{"formula": "Sc₃SnB (scandium tin boride)", "sg": "Pm-3m, no. 221", "xc": "r²SCAN+rVV10", "fraction of incident solar radiation absorbed by a flat surface [%]": 52, "plasmonic figure of merit −ε′/ε″ at 633 nm": 0.00, "reflectance at 633 nm [%]": 46, "visible light transmittance of a film 10 nm thick [%]": 26, "reflectance difference between polarizations at 633 nm [points]": 0, "mean interband contribution to Im ε between 800 and 2500 nm": 16.1}
{"formula": "CsCl-type CaPd", "sg": "Pm-3m", "xc": "DFT (r2SCAN)", "fraction of incident solar radiation absorbed by a flat surface [%]": 31, "plasmonic figure of merit −ε′/ε″ at 532 nm": 1.14, "reflectance at 532 nm [%]": 64, "visible light transmittance of a film 10 nm thick [%]": 50, "reflectance difference between polarizations at 532 nm [points]": 0}